First-principles data

| Crystal | Space group | Case | Theory | Remark | Result |
|---|---|---|---|---|---|
| HfZr2PtAu2Al3 | Amm2 | Cu substituting for Au, 1 in 8 | DFT-r2SCAN | - | unit-cell edge length a 4.103 Å; b-axis lattice constant 11.63 Å; c-axis length 6.769 Å; average nearest-neighbor distance at the 9-coordinate dopant site 2.736 Å; per-atom volume change ΔV/V0 -0.892 % |
| Ga2Al2NP3 | R3m | - | DFT-r2SCAN | - | formation energy -0.6 eV atom⁻¹ |
| Sr2Au3Zn4Sn | P-4m2 | neutral point defect V_Au (4-fold site), 30-atom simulation cell, with respect to the elemental phases | DFT-r2SCAN | - | formation enthalpy 1.1 eV |
| MgIrRhAl | F-43m | - | PET-OMat-S (machine-learned potential) | - | cell volume per atom 14 Å³/atom |
| Ag7Cu2 | P-3m1 | (10-11) facet, 9.7 Å thin film | HISS | doubtful: it includes the strain energy of another functional's geometry | surface energy per unit area 1.0 J/m^2 |
| Zr4SeS7 | R3m | - | DFT-HSE06 | - | formation energy -1.7 eV atom⁻¹ |
| Ag2AlGaS4 | I-4 | - | DFT-r2SCAN | - | cell volume per atom 21 Å³/atom |
| TiWP2 | P-3m1 | neutral Ti-on-W antisite, 36-atom cell | r²SCAN+SOC | - | average DOS within approximately ±0.4 eV of the Fermi level 0.468 states/eV per atom |
| B2S2O9 | - | neutral point defect V_B in a sheet, 52-atom host supercell | DFT-r2SCAN | doubtful | electron affinity χ 9.2 eV |
| LaAg3In2 | P63/mmc | (10-10) facet, 8.3 Å thin film | DFT-r2SCAN | - | average nearest-neighbor distance 2.888 Å; geometric slab thickness excluding atomic radii 7.051 Å; shortest interatomic distance 2.826 Å |
| TaNb2 | I4/mmm | - | DFT-PBEsol | without LO-TO splitting | ω_max(Γ) 195 cm⁻¹ |
| Sc2ZnO4 | R3m | point defect S_O (site 2 of 4), 1 in every 16 substituted | DD-RSH-CAM | - | calculated maximum gap around the Fermi energy 5.335 eV; calculated energy gap between occupied and unoccupied states 5.335 eV |
| Ge3BiGaTe6 | Cm | neutral point defect V_Te (site 1 of 6), 33-atom host supercell | r²SCAN+rVV10 | - | average DOS within approximately ±0.4 eV of the Fermi level 0.314 states/eV per atom |
| Ca2BiF | P21/c | (001) facet, 3.4 Å thin film | DFT-HSE06 | - | electron affinity χ 2.5 eV |
| SnSbTe3 | P-1 | neutral Te-on-Sn antisite, 30-atom cell | r²SCAN+rVV10 | - | average DOS within approximately ±0.4 eV of the Fermi level 0.362 states/eV per atom |
| RbC | Pnma | (010) facet, 4.7 Å thin film | DFT-PBEsol | - | average nearest-neighbor distance 2.115 Å; geometric slab thickness excluding atomic radii 3.177 Å; shortest interatomic distance 1.266 Å |